DFT results

## aqueous conversion of [Ta(NO2)(OH)4(H2O)] (distorted octahedral, singlet, ligand bound by 1 O) to [Ta(NO2)(OH)4(H2O)] (pentagonal bipyramidal, singlet, ligand bound by 2 O), ligand, in any protonation state: nitrite
ωB97M-V/SMD//B3LYP-D4 with no outer waters results
remark: not checked against measurements
standard Gibbs energy change (ΔG°, 25 °C): 3.3 kJ/mol

## aqueous conversion of [Al(C6H5O2)(H2O)4]²⁺ (octahedral, singlet, ligand bound by 1 phenolic O and 1 phenolic OH, protonated at coordinated phenolic O) to [Al(C6H5O2)(H2O)5]²⁺ (octahedral, singlet, ligand bound by 1 phenolic O, protonated at phenolic O), balanced by liquid water; ligand, in any protonation state: catecholate
ωB97M-V/SMD//B3LYP-D4 with 12 explicit outer waters and a learned potential's vibrations results
remark: not checked against measurements; unsure by about 10 kJ/mol
standard Gibbs energy change (ΔG°, 25 °C): 28.0 kJ/mol

## aqueous conversion of [Ce(OH)2(H2O)5]⁺ (distorted capped trigonal prismatic, doublet) to [Ce(OH)2(H2O)4]⁺ (octahedral, doublet), atom balance closed with H2O(liq)
r2SCAN-D4/SMD//B3LYP-D4 with no outer waters results
remark: not checked against measurements; Ce's f orbital was held fixed, which can move it by several kJ/mol
standard Gibbs energy change (ΔG°, 25 °C): -0.7 kJ/mol

## the aqueous conversion of [Sb(C2O4)(OH)(H2O)] (seesaw, singlet, ligand bound by 2 carboxyl O) to [Sb(C2O4)(OH)(H2O)2] (square pyramidal, singlet, ligand bound by 2 carboxyl O), balanced by liquid water; ligand, in any protonation state: oxalate
ωB97M-V/SMD//B3LYP-D4 with 12 explicit outer waters and a learned potential's vibrations results
remark: not checked against measurements; unsure by about 10 kJ/mol
standard Gibbs energy change (ΔG°, 25 °C): 13.0 kJ/mol

## aqueous conversion of [Zn(C3H2O4)(OH)(H2O)4]⁻ (octahedral, singlet, ligand bound by 1 carboxyl O) to [Zn(C3H2O4)(OH)(H2O)]⁻ (tetrahedral, singlet, ligand bound by 2 carboxyl O), balanced by liquid water; ligand, in any protonation state: malonate
ωB97M-V/SMD//B3LYP-D4 with 12 explicit outer waters and a learned potential's vibrations results
remark: not checked against measurements; unsure by about 10 kJ/mol
standard Gibbs energy change (ΔG°, 25 °C): 3.0 kJ/mol

## aqueous conversion of [Al(C2H5NO2)(OH)(H2O)4]²⁺ (octahedral, singlet, ligand bound by 1 carboxyl O, protonated at amine N) to [Al(C2H4NO2)(H2O)4]²⁺ (octahedral, singlet, ligand bound by 1 amine N and 1 carboxyl O), balanced by liquid water; ligand, in any protonation state: glycinate
LC-ωPBE-D3(BJ)/SMD//B3LYP-D4 with no outer waters results
remark: not checked against measurements
standard Gibbs energy change (ΔG°, 25 °C): -7.8 kJ/mol

## aqueous conversion of [Cr(OH)(H2O)4]⁺ (square pyramidal, quintet) to [Cr(OH)(H2O)3]⁺ (square planar, quintet), atom balance closed with H2O(liq)
LC-ωPBE-D3(BJ)/SMD//B3LYP-D4 with no outer waters results
remark: not checked against measurements
standard Gibbs energy change (ΔG°, 25 °C): 1.9 kJ/mol

## aqueous conversion of [TiO(C2H2O4)(H2O)4]²⁺ (distorted octahedral, singlet, ligand bound by 1 carboxyl O, protonated at carboxyl O ×2) to [Ti(C2HO4)(OH)(H2O)3]²⁺ (octahedral, singlet, ligand bound by 2 carboxyl O, protonated at carboxyl O), balanced by liquid water; ligand, in any protonation state: oxalate
LC-ωPBE-D3(BJ)/SMD//B3LYP-D4 with no outer waters results
remark: not checked against measurements
standard Gibbs energy change (ΔG°, 25 °C): 11.2 kJ/mol

## the aqueous conversion of [Ga(C2H5O7P2)(OH)(H2O)2]⁻ (trigonal bipyramidal, singlet, ligand bound by 2 phosphoryl O, protonated at alcohol O and phosphoryl O) to [Ga(C2H6O7P2)(OH)2]⁻ (tetrahedral, singlet, ligand bound by 2 phosphoryl O, protonated at alcohol O and phosphoryl O ×2), balanced by liquid water; ligand, in any protonation state: 1-hydroxyethane-1,1-diphosphonate
PBE0-D3(BJ)/SMD//B3LYP-D4 with no outer waters results
remark: not checked against measurements
standard Gibbs energy change (ΔG°, 25 °C): -5.4 kJ/mol

## aqueous conversion of [Co(C2H3O3)(H2O)4]⁺ (octahedral, quartet, ligand bound by 1 alcohol OH and 1 carboxyl O, protonated at coordinated alcohol O) to [Co(C2H3O3)(H2O)5]⁺ (octahedral, quartet, ligand bound by 1 carboxyl O, protonated at alcohol O), balanced by liquid water; ligand, in any protonation state: glycolate
r2SCAN-D4/SMD//B3LYP-D4 with no outer waters results
remark: not checked against measurements
standard Gibbs energy change (ΔG°, 25 °C): -2.6 kJ/mol

## aqueous conversion of [Zn(C2HO4)(H2O)4]⁺ (octahedral, singlet, ligand bound by 2 carboxyl O, protonated at carboxyl O) to [Zn(C2HO4)(H2O)3]⁺ (trigonal bipyramidal, singlet, ligand bound by 2 carboxyl O, protonated at carboxyl O), balanced by liquid water; ligand, in any protonation state: oxalate
ωB97M-V/SMD//B3LYP-D4 with no outer waters results
remark: not checked against measurements
standard Gibbs energy change (ΔG°, 25 °C): 11.5 kJ/mol

## aqueous conversion of [CoCl5(OH)]³⁻ (octahedral, singlet) to [CoCl5(OH)]³⁻ (octahedral, quintet)
ωB97M-V/SMD//B3LYP-D4 with no outer waters results
remark: not checked against measurements; a closed shell was kept, though an open one is lower
standard Gibbs energy change (ΔG°, 25 °C): -12.0 kJ/mol

## aqueous conversion of [MoO(OH)5]²⁻ (octahedral, doublet) to [MoO2(OH)3]²⁻ (trigonal bipyramidal, doublet), atom balance closed with H2O(liq)
ωB97M-V/SMD//B3LYP-D4 with 12 explicit outer waters and a learned potential's vibrations results
remark: not checked against measurements; unsure by about 10 kJ/mol
standard Gibbs energy change (ΔG°, 25 °C): 6.0 kJ/mol

## aqueous conversion of [Ce(C2H6O7P2)(H2O)7]²⁺ (tricapped trigonal prismatic, singlet, ligand bound by 2 phosphoryl O, protonated at alcohol O and phosphoryl O ×2) to [Ce(C2H7O7P2)(OH)(H2O)6]²⁺ (tricapped trigonal prismatic, singlet, ligand bound by 2 phosphoryl O, protonated at alcohol O and phosphoryl O ×3), balanced by liquid water; ligand, in any protonation state: 1-hydroxyethane-1,1-diphosphonate
r2SCAN-D4/SMD//B3LYP-D4 with no outer waters results
remark: not checked against measurements
standard Gibbs energy change (ΔG°, 25 °C): 16.4 kJ/mol

## aqueous conversion of [TiOF4]²⁻ (distorted square pyramidal, singlet) to [TiF4(OH)2]²⁻ (octahedral, singlet), atom balance closed with H2O(liq)
LC-ωPBE-D3(BJ)/SMD//B3LYP-D4 with no outer waters results
remark: not checked against measurements
standard Gibbs energy change (ΔG°, 25 °C): 22.9 kJ/mol

## aqueous conversion of [Cu(C2H3N3)(H2O)5]²⁺ (octahedral, doublet, ligand bound by 1 ring N, protonated at ring N) to [Cu(C2H3N3)(H2O)3]²⁺ (square planar, doublet, ligand bound by 1 ring N, protonated at ring N), balanced by liquid water; ligand, in any protonation state: 1,2,4-triazole
LC-ωPBE-D3(BJ)/SMD//B3LYP-D4 with no outer waters results
remark: not checked against measurements
standard Gibbs energy change (ΔG°, 25 °C): 13.7 kJ/mol